[PET-OMat-S (machine-learned potential)] Sc6Ru5Sn (Immm): VRH shear modulus G = 51.33 GPa, VRH-averaged elastic modulus E = 135.6 GPa, Hill-averaged Poisson ratio = 0.321, longitudinal wave velocity of the polycrystalline aggregate = 5.232 km/s, speed of sound (shear waves, polycrystal) = 2.689 km/s, Debye temperature (elastic) = 345.8 K
[GGA-PBEsol] Ca3SrSi2 (Pmc21): average electron effective mass = 0.19 mₑ
[r²SCAN] Al2In3As4Sb (C2), point defect Mg_Al (next to 4 As), site fraction 1/6: substitutional energy = 0.31 eV
[HSEsol] Ga5N2PAs2 (11-20) (R3m), 5.5 Å thick (remark: doubtful: the cell's symmetry or starting geometry may have kept it from a lower structure): computed band gap Eg = 1.21 eV